Computed values

The (001) face of strontium cobalt tungstate (space group P-1, No. 2) (a half-occupied layer of Co termination above O, from the bulk band edges) was studied in r2SCAN+U, where its ionization potential equals 4.4 eV. A native lead interstitial in tetragonal lead tellurite was studied in r2SCAN with HSE06 band edges (remark: further charges may be stable), where its ZPL (e⁻ capture at q = +4) equals 2.48 eV, its Franck–Condon shift for electron capture at charge +4 equals 1.17 eV, its average phonon energy for electron capture in charge state +4 equals 54 meV, its classical ΔEb for nonradiative electron capture at charge +4 equals 0.37 eV, its peak photon energy emitted if electron capture by the +4 charge state is radiative equals 1.31 eV and its full width at half maximum of the emission band at 300 K for electron capture at charge +4 equals 0.67 eV. An arsenic vacancy in MgAs2 (space group I4_122, No. 98) was studied in r2SCAN with HSE06 band edges, where its zero-phonon energy for hole capture at a centre of charge -1 equals 0.87 eV, its lattice relaxation energy for hole capture by the -1 charge state equals 0.34 eV, its mean energy of the phonons coupled to hole capture by a centre of charge -1 equals 14 meV, its S (Huang–Rhys, lower bound) for h⁺ capture at q = -1 equals 24.1, its classical hole capture barrier (q = -1) equals 0.20 eV and its luminescence band maximum for radiative capture of a hole by the defect with charge -1 equals 0.53 eV. Within r2SCAN with HSE06 band edges, substitutional aluminum on the silicon site in HP2-silicon disulfide (space group P2_1/c, No. 14) (site 4e at 0.37 0.13 0.0) (remark: further charges may be stable) is found to have a full width at half maximum of the emission band at 300 K for electron capture at charge 0 of 0.39 eV.